Simulation summary

Q: What does MN12-L give for GaAgRhIr [F-43m]?
A: The electronic DOS in a window of about ±0.2 eV centered on the Fermi energy is 0.834 states/eV per atom and the ⟨vF⟩ is 4.333 10⁵ m/s.

Task: estimate the r2SCAN+SOC result for ZrCuGeSi [P4/nmm].
Answer: theoretical bandgap 0.0 eV

Q: What does DFT-r2SCAN give for Ba3As2P4N8O6 [P-1] (-2.4% axial strain in the [001] direction)?
A: The a-axis lattice constant is 6.431 Å, the b-axis length is 7.499 Å, the unit-cell parameter c is 7.348 Å, the crystallographic density Dx is 4.755 g/cm^3, the average nearest-neighbor distance ⟨dNN⟩ is 1.752 Å and the shortest Ba–neighbor distance in the first coordination shell is 2.741 Å.

Task: estimate the MS-B86bl result for YCsSSe [R3m] (remark: doubtful).
Answer: hole effective mass mh* harmonically averaged over directions 0.704 m₀

Task: estimate the DFT-r2SCAN result for Mg2Zn3SSe4 [R3m] (+1.6% biaxial strain in the (10-10) plane) (remark: without LO-TO splitting).
Answer: top zone-centre optical mode 330 1/cm

Q: What does TM give for GaIn3P3As [Pm] (under biaxial strain of -0.75% in the (001) plane)?
A: The mean atomic volume is 24 Å^3/atom.

Task: estimate the DFT-r2SCAN result for Ga3AlN3As [Cm].
Answer: mean atomic volume 14 Å^3/atom

Q: What does r2SCAN+SOC give for WTiN [Imma]?
A: The mean atomic volume is 12 Å^3/atom.